{"formula": "Li₂VI₃F", "sg": "Immm, #71", "xc": "PBEsol+SOC", "mean density of states in a window of roughly ±0.2 eV centred on E_F [states/eV per atom]": 0.373, "max. atomic spin moment m_s [μ_B]": 2.605, "magnitude of the largest atomic orbital magnetic moment [μ_B]": 0.028}
{"formula": "V4Cr", "sg": "R-3m", "xc": "HSE", "mean density of states in a window of roughly ±0.2 eV centred on E_F [states/eV per atom]": 0.915, "C11 [GPa]": 149.3, "C12 [GPa]": 294.1, "C13 [GPa]": 204.3, "C33 [GPa]": 284.3, "C44 [GPa]": 69.04}
{"formula": "TiNb₂CN₂", "sg": "P3m1, #156", "xc": "HSE", "remark": "doubtful: the cells may be in different spin or electronic states, so their differences needn't come from the stated change", "mean density of states in a window of roughly ±0.2 eV centred on E_F [states/eV per atom]": 0.321}
{"formula": "RuMoCN", "sg": "Amm2", "xc": "HISS", "mean density of states in a window of roughly ±0.2 eV centred on E_F [states/eV per atom]": 0.273}
{"formula": "AuInAg₂", "sg": "P4/mmm, #123", "xc": "GGA-PBEsol", "mean density of states in a window of roughly ±0.2 eV centred on E_F [states/eV per atom]": 0.265, "VRH shear modulus G [GPa]": 16.06, "Hill Young's modulus E_H [GPa]": 45.81, "C11 [GPa]": 117.6, "C12 [GPa]": 88.98, "C13 [GPa]": 103.4}
{"formula": "Mg₂Ir₃Zn₃", "sg": "Amm2, #38", "xc": "vdW-DF2", "remark": "doubtful: this method may have relaxed the cell to another structure than the given one", "mean density of states in a window of roughly ±0.2 eV centred on E_F [states/eV per atom]": 0.508}
{"formula": "SnGe5C2", "sg": "R3m", "case": "-1.5% biaxial strain in the (0001) plane", "xc": "TPSS", "mean density of states in a window of roughly ±0.2 eV centred on E_F [states/eV per atom]": 0.110}
{"formula": "Cu2ZnAl", "sg": "Fm-3m", "case": "on the lattice of Ir2ZnAl", "xc": "GGA-PBEsol", "mean density of states in a window of roughly ±0.2 eV centred on E_F [states/eV per atom]": 0.181, "avg. Fermi velocity v_F [10⁵ m/s]": 13.88, "polarization-averaged intraband plasma energy [eV]": 8.294, "ρ_0λ averaged over transport directions [10⁻¹⁶ Ω m²]": 9.826}
{"formula": "L12 CrPd3", "sg": "Pm-3m", "case": "+4.5% shear strain between [110] and [001]", "xc": "r²SCAN", "remark": "not the ground state", "mean density of states in a window of roughly ±0.2 eV centred on E_F [states/eV per atom]": 1.339, "avg. Fermi velocity v_F [10⁵ m/s]": 2.716, "spin polarization near the Fermi level [%]": 50.09, "max. atomic spin moment m_s [μ_B]": 3.433, "ΔE vs. the undeformed cell [meV per atom]": 7.798, "τ_shear [GPa]": 3.812}
{"formula": "VS", "sg": "Cm", "xc": "r²SCAN+rVV10", "mean density of states in a window of roughly ±0.2 eV centred on E_F [states/eV per atom]": 0.450, "avg. Fermi velocity v_F [10⁵ m/s]": 1.574}
{"formula": "Sr₂LuWO₆", "sg": "C2/m, #12", "case": "+6.75% [100]/[010] shear strain", "xc": "HSE", "mean density of states in a window of roughly ±0.2 eV centred on E_F [states/eV per atom]": 0.309, "ΔE vs. the undeformed cell [meV per atom]": 8.451, "τ_shear [GPa]": 3.443}
{"formula": "L12 Ni₃Ge", "sg": "Pm3̄m, #221", "case": "-0.8% [111] uniaxial strain", "xc": "r²SCAN-L", "mean density of states in a window of roughly ±0.2 eV centred on E_F [states/eV per atom]": 0.614, "avg. Fermi velocity v_F [10⁵ m/s]": 1.436, "ΔE vs. the undeformed cell [meV per atom]": 0.736, "stress along the uniaxial loading direction (positive for tension) [GPa]": -2.272}
{"formula": "CaHfCu₂", "sg": "P4/mmm, #123", "xc": "r²SCAN+rVV10", "mean density of states in a window of roughly ±0.2 eV centred on E_F [states/eV per atom]": 0.675, "avg. Fermi velocity v_F [10⁵ m/s]": 3.786}
{"formula": "RuSi", "sg": "P21/c", "case": "on the lattice of CoSi", "xc": "r²SCAN+SOC", "mean density of states in a window of roughly ±0.2 eV centred on E_F [states/eV per atom]": 0.365}
{"formula": "Cu₃Ag₃Al₂", "sg": "P6̄2m, #189", "case": "fixed Au₃Ag₃Al₂ cell", "xc": "r²SCAN", "mean density of states in a window of roughly ±0.2 eV centred on E_F [states/eV per atom]": 0.247}
{"formula": "β1-Cu₃Al", "xc": "DFT-LDA", "mean density of states in a window of roughly ±0.2 eV centred on E_F [states/eV per atom]": 0.260, "avg. Fermi velocity v_F [10⁵ m/s]": 11.87}
{"formula": "NiPtPb₂", "sg": "P3̄m1, #164", "xc": "HSE", "mean density of states in a window of roughly ±0.2 eV centred on E_F [states/eV per atom]": 0.356, "avg. Fermi velocity v_F [10⁵ m/s]": 10.84, "VRH shear modulus G [GPa]": 38.93, "Hill Young's modulus E_H [GPa]": 104.0, "C11 [GPa]": 141.4, "C12 [GPa]": 87.44}
{"formula": "Hg2Al", "sg": "P21/m", "case": "on the lattice of Ag2Al", "xc": "r²SCAN", "mean density of states in a window of roughly ±0.2 eV centred on E_F [states/eV per atom]": 0.313}
{"formula": "HfTaIn₄", "sg": "P4/mmm, #123", "case": "ε_biax = +2% in the (001) plane", "xc": "WC+SOC", "mean density of states in a window of roughly ±0.2 eV centred on E_F [states/eV per atom]": 0.529}
{"formula": "LaAl₂Ge₂", "sg": "P3̄m1, #164", "xc": "HSE", "mean density of states in a window of roughly ±0.2 eV centred on E_F [states/eV per atom]": 0.314}
{"formula": "Mg₄IrCu", "sg": "I422, #97", "case": "P = 2.5 GPa", "xc": "HISS", "mean density of states in a window of roughly ±0.2 eV centred on E_F [states/eV per atom]": 0.123}
{"formula": "Nb3MoRu2", "sg": "P4/mmm", "xc": "BLYP+SOC", "remark": "doubtful", "mean density of states in a window of roughly ±0.2 eV centred on E_F [states/eV per atom]": 0.848}
{"formula": "FePd", "sg": "I4₁/amd, #141", "case": "under biaxial strain of +1% in the (001) plane, other dimensions fixed", "measured": "unstrained FePd (CuAu (L1_0) type, ordered, P4/mmm): ordered moment 2.9 μB (for Fe, extrapolated to 0 K, neutron diffraction and magnetization)", "xc": "OFR2", "mean density of states in a window of roughly ±0.2 eV centred on E_F [states/eV per atom]": 0.946, "avg. Fermi velocity v_F [10⁵ m/s]": 3.027, "spin polarization near the Fermi level [%]": -71.69, "max. atomic spin moment m_s [μ_B]": 3.013, "ΔE vs. the undeformed cell [meV per atom]": 2.995, "average in-plane stress (tensile positive) [GPa]": 3.914}
{"formula": "Mo₃CuAl₄", "sg": "P4/mmm, #123", "xc": "LDA (VWN)", "mean density of states in a window of roughly ±0.2 eV centred on E_F [states/eV per atom]": 0.640}
{"formula": "ZrPdTe₄", "sg": "P3̄m1, #164", "xc": "rSCAN", "mean density of states in a window of roughly ±0.2 eV centred on E_F [states/eV per atom]": 0.290}
{"formula": "Ni₇Cu", "sg": "Fm3̄m, #225", "xc": "DFT-LDA", "remark": "doubtful", "mean density of states in a window of roughly ±0.2 eV centred on E_F [states/eV per atom]": 1.441}
{"formula": "Pd2CuAl3", "sg": "P-3m1", "xc": "HSE", "mean density of states in a window of roughly ±0.2 eV centred on E_F [states/eV per atom]": 0.169}
{"formula": "chi-WCo₃", "xc": "r²SCAN", "mean density of states in a window of roughly ±0.2 eV centred on E_F [states/eV per atom]": 0.588, "spin polarization near the Fermi level [%]": 18.57, "max. atomic spin moment m_s [μ_B]": 0.737}
{"formula": "Pt₂AgCu", "sg": "P4mm, #99", "xc": "r²SCAN+rVV10", "remark": "doubtful: the average over energy may be far from the value at the Fermi level itself, and can even change the other way", "mean density of states in a window of roughly ±0.2 eV centred on E_F [states/eV per atom]": 0.748, "avg. Fermi velocity v_F [10⁵ m/s]": 4.563}
{"formula": "NiAs-type AlP", "sg": "P63/mmc", "case": "at 4 GPa", "xc": "HSE", "mean density of states in a window of roughly ±0.2 eV centred on E_F [states/eV per atom]": 0.096}
{"formula": "RuPt", "sg": "P4/mmm", "xc": "DFT-LDA", "mean density of states in a window of roughly ±0.2 eV centred on E_F [states/eV per atom]": 1.294, "avg. Fermi velocity v_F [10⁵ m/s]": 4.992}
{"formula": "Hf₂WSSe₅", "sg": "P3m1, #156", "xc": "HSE", "mean density of states in a window of roughly ±0.2 eV centred on E_F [states/eV per atom]": 0.168}